DFT results

| Crystal | System | Theory | Remark | Result |
|---|---|---|---|---|
| interstitial H near the interface of SiO2 on Si(001) (model 2) | 0.1 Å into the Si from interface 1, bonded to 2 Si at charge +1, bonded to 1 Si at charge -1 | HSE06 | one site in one model; a metastable level; includes a wider rearrangement of the stack; its rebonding leaves an atom further out short of a bond; its depth differs with its charge; this method missed its lab check; includes rebonding | energy level above the valence band of silicon for a vertical change of charge state from +1 to 0 1.22 eV; reorganization energy in the final charge state, q = +1 → 0 0.39 eV; energy level above the valence band of silicon for a vertical change of charge state from 0 to +1 -0.21 eV; reorganization energy in the final charge state, q = 0 → +1 1.04 eV; ΔQ = (Σ m_i ΔR_i²)^½ between charge states +1 and 0 14.6 amu^½ Å |
| substitutional Sb_Si near the interface of Si4O5N2 with an Si(001) substrate | 1.2 Å into the amorphous Si4O5N2 from interface 2, at a site bonded to 1 N + 3 O | HSE06 | one site in one model; not converged with the cell's size; this method missed its lab check | energy level above the valence band of silicon for a vertical change of charge state from +1 to 0 1.21 eV; reorganization energy in the final charge state, q = +1 → 0 0.36 eV; energy level above the valence band of silicon for a vertical change of charge state from 0 to +1 0.35 eV; reorganization energy in the final charge state, q = 0 → +1 0.50 eV; ΔQ = (Σ m_i ΔR_i²)^½ between charge states +1 and 0 3.6 amu^½ Å |
| Si vacancy near the HfSiO4/Si(001) interface | 0.4 Å into the Si from interface 1, the upper (001) face of Si against HfSiO4, at a site bonded to 2 O + 2 Si | HSE06 | one site in one model; a metastable level; includes a wider rearrangement of the stack; not converged with the cell's size; this method missed its lab check | energy level above the valence band of silicon for a vertical change of charge state from -1 to -2 1.27 eV; reorganization energy in the final charge state, q = -1 → -2 0.41 eV; energy level above the valence band of silicon for a vertical change of charge state from -2 to -1 0.51 eV; reorganization energy in the final charge state, q = -2 → -1 0.35 eV; ΔQ = (Σ m_i ΔR_i²)^½ between charge states -1 and -2 7.1 amu^½ Å |